First-principles data

bare molybdenum(110), 1-octanethiol adsorbed, 1.54 nm² cell; transition-state theory on rev-vdW-DF2//r²SCAN+rVV10 (remark: this method missed its lab check on desorption); molecular desorption activation energy from the local Arrhenius slope at 250 °C 2.24 eV; log10(k<sub>des</sub>/s⁻¹) for molecular desorption at 150 °C -7.0; log10(k<sub>des</sub>/s⁻¹) for molecular desorption at 250 °C -1.8; log10(k<sub>des</sub>/s⁻¹) for molecular desorption at 350 °C 1.6; log10(k<sub>des</sub>/s⁻¹) for molecular desorption at 450 °C 4.1
bare ruthenium(0001), tricarbonyl(trimethylenemethane)ruthenium adsorbed on a full inhibitor layer of benzotriazole (bound by benzotriazole → C6H5N3*; 1.9 per nm²), less one molecule per cell,, 1.57 nm² cell; transition-state theory on rev-vdW-DF2//r²SCAN+rVV10 (remark: not checked against measurements; with estimated vibrations); molecular desorption activation energy from the local Arrhenius slope at 250 °C 3.11 eV; log10(k<sub>des</sub>/s⁻¹) for molecular desorption at 150 °C -18.9; log10(k<sub>des</sub>/s⁻¹) for molecular desorption at 250 °C -11.8; log10(k<sub>des</sub>/s⁻¹) for molecular desorption at 350 °C -7.0
amorphous HfO2 with 6.7 OH per nm², phenylphosphonic acid adsorbed, 1.19 nm² cell; transition-state theory on ωB97M-V//r²SCAN+rVV10 (remark: not checked against measurements; one patch of a glass that a learned potential made); molecular desorption activation energy from the local Arrhenius slope at 250 °C 2.02 eV; log10(k<sub>des</sub>/s⁻¹) for molecular desorption at 150 °C -4.0; log10(k<sub>des</sub>/s⁻¹) for molecular desorption at 250 °C 0.6; log10(k<sub>des</sub>/s⁻¹) for molecular desorption at 350 °C 3.8; log10(k<sub>des</sub>/s⁻¹) for molecular desorption at 450 °C 6.0
amorphous Si<sub>3</sub>N<sub>4</sub> with surface densities of 4.3 NH<sub>2</sub> and 4.3 NH per nm², tetrakis(dimethylamido)titanium adsorbed on a full inhibitor layer of acetic acid (bound by AcOH + NH2* → C2H3O2* + NH3; 4.3 per nm²), 1.16 nm² cell; transition-state theory on optB88-vdW//r²SCAN+rVV10 (remark: not checked against measurements; one patch of a glass that a learned potential made; the slab has a lower form; with estimated vibrations); molecular desorption activation energy from the local Arrhenius slope at 250 °C 1.00 eV; log10(k<sub>des</sub>/s⁻¹) for molecular desorption at 150 °C 6.9; log10(k<sub>des</sub>/s⁻¹) for molecular desorption at 250 °C 9.2; log10(k<sub>des</sub>/s⁻¹) for molecular desorption at 350 °C 10.7
bare W(110), TiCl4 adsorbed, 1.13 nm² cell; transition-state theory on rev-vdW-DF2//r²SCAN+rVV10 (remark: this method missed its lab check on desorption); molecular desorption activation energy from the local Arrhenius slope at 250 °C 3.29 eV; log10(k<sub>des</sub>/s⁻¹) for molecular desorption at 150 °C -21.8; log10(k<sub>des</sub>/s⁻¹) for molecular desorption at 250 °C -14.3; log10(k<sub>des</sub>/s⁻¹) for molecular desorption at 350 °C -9.3; log10(k<sub>des</sub>/s⁻¹) for molecular desorption at 450 °C -5.6
methylated amorphous SiO<sub>2</sub> with 2.8 Si-CH<sub>3</sub>/nm² and 1.4 OH/nm² (model of SiOCH), methanethiol adsorbed, 1.45 nm² cell; transition-state theory on HSE06-D3(BJ)//r²SCAN+rVV10 (remark: not checked against measurements; one patch of a glass that a learned potential made; the slab may have a lower form); molecular desorption activation energy from the local Arrhenius slope at 250 °C 0.52 eV; log10(k<sub>des</sub>/s⁻¹) for molecular desorption at 150 °C 9.4; log10(k<sub>des</sub>/s⁻¹) for molecular desorption at 250 °C 10.6; log10(k<sub>des</sub>/s⁻¹) for molecular desorption at 350 °C 11.4; log10(k<sub>des</sub>/s⁻¹) for molecular desorption at 450 °C 11.9
clean amorphous Al<sub>2</sub>O<sub>3</sub>, MoOCl4 adsorbed, 1.11 nm² cell; transition-state theory on ωB97M-V//r²SCAN+rVV10 (remark: not checked against measurements; one patch of a glass that a learned potential made; the adsorbed molecule has a nearly broken bond); molecular desorption activation energy from the local Arrhenius slope at 250 °C 2.30 eV; log10(k<sub>des</sub>/s⁻¹) for molecular desorption at 150 °C -9.8; log10(k<sub>des</sub>/s⁻¹) for molecular desorption at 250 °C -4.6; log10(k<sub>des</sub>/s⁻¹) for molecular desorption at 350 °C -1.0; log10(k<sub>des</sub>/s⁻¹) for molecular desorption at 450 °C 1.5
hydroxylated m-ZrO<sub>2</sub>(-111), bridging OH coverage 4.5 nm⁻², bis(ethylcyclopentadienyl)ruthenium adsorbed on a full inhibitor layer of aniline (bound by aniline + OH* → C6H6N* + H2O; 2.3 per nm²), less one molecule per cell,, 1.33 nm² cell; transition-state theory on optB88-vdW//r²SCAN+rVV10 (remark: not checked against measurements; with estimated vibrations); molecular desorption activation energy from the local Arrhenius slope at 250 °C 1.35 eV; log10(k<sub>des</sub>/s⁻¹) for molecular desorption at 150 °C 2.1; log10(k<sub>des</sub>/s⁻¹) for molecular desorption at 250 °C 5.2; log10(k<sub>des</sub>/s⁻¹) for molecular desorption at 350 °C 7.3